Calculated properties

Crystal & Space group & Functional & Real part of the dielectric constant at a wavelength of 633 nm & Imaginary part of the relative permittivity at 633 nm \\
\hline
HoCuIn & P-62m & r2SCAN & -0.57 & 16 \\
InAu$_{6}$Ag$_{2}$ & C2/m, #12 & r2SCAN & -15 & 4.7 \\
Mg3Si2 & P4/mbm & r2SCAN & 11 & 25 \\
RhLaAs & P6$_{3}$/mmc, #194 & r2SCAN & 2.3 & 12 \\
MgLaGeH & P4/nmm, #129 & r2SCAN & 15 & 23 \\
Ni$_{8}$TiSc$_{3}$ & R3m, #160 & r2SCAN & -17 & 21 \\
Rh$_{2}$Nb$_{5}$Ta & P$\bar{4}$m2, #115 & r2SCAN & -5.4 & 37 \\
RhMg$_{2}$Sc$_{3}$ & Cmmm, #65 & r2SCAN & -5.7 & 16 \\
Ca6Zn5Ge & Cmmm & r2SCAN & -6.7 & 9.8 \\
AlInLa$_{2}$ & Imm2, #44 & r2SCAN & -4.5 & 26 \\
Sn$_{2}$PdCa & P2$_{1}$/m, #11 & r2SCAN & 1.3 & 13 \\
CaNaCs$_{2}$F$_{6}$ & Fm$\bar{3}$m, #225 & r2SCAN & 1.7 & 0.01 \\
Zr2Zn3Sn & Fmmm & r2SCAN & 3.9 & 19 \\
Al$_{7}$ZnBa$_{2}$ & P$\bar{4}$m2, #115 & r2SCAN & 4.6 & 33 \\
AlNi$_{6}$Sc$_{5}$ & Immm, #71 & r2SCAN & -0.76 & 7.7 \\
YMgZn3 & Cmcm & r2SCAN & -11 & 17 \\
Cu$_{2}$PdMgSc$_{4}$ & R$\bar{3}$m, #166 & r2SCAN & -2.0 & 12 \\
Cr$_{4}$TiHf & F$\bar{4}$3m, #216 & r2SCAN & -9.3 & 46 \\
Ga$_{7}$Ni$_{3}$ & Im$\bar{3}$m, #229 & r2SCAN & 3.2 & 29 \\
MoTi$_{2}$Si$_{2}$ & P4/mbm, #127 & r2SCAN & 6.4 & 21 \\
HfNi5As & P4/mmm & r2SCAN & 6.1 & 31 \\
GaNb$_{2}$C MAX phase & P6$_{3}$/mmc, #194 & r2SCAN & 8.8 & 17 \\
PtRu$_{2}$ & P$\bar{3}$m1, #164 & r2SCAN & -37 & 40 \\
Zn$_{2}$Pd$_{2}$Y & I4/mmm, #139 & r2SCAN & -13 & 11 \\
InY$_{2}$ & P6$_{3}$/mmc, #194 & r2SCAN & 0.26 & 15 \\
Zn$_{3}$AuPdRhZr$_{3}$ & P$\bar{6}$, #174 & r2SCAN & 2.2 & 26 \\
Sr3Au3Ga8 & C2/m & r2SCAN & -12 & 22 \\
SrCaPt & Pnma & r2SCAN & -8.8 & 12 \\
Ta$_{4}$InS$_{8}$ & P6$_{3}$/mmc, #194 & r2SCAN & 7.4 & 0.67 \\
NiV2Se6 & C2/m & r2SCAN+rVV10 & 9.1 & 14 \\
PdRhCa$_{3}$ & Fmmm, #69 & r2SCAN & -0.35 & 12 \\
ZnNi$_{4}$B & Immm, #71 & r2SCAN & -10 & 16 \\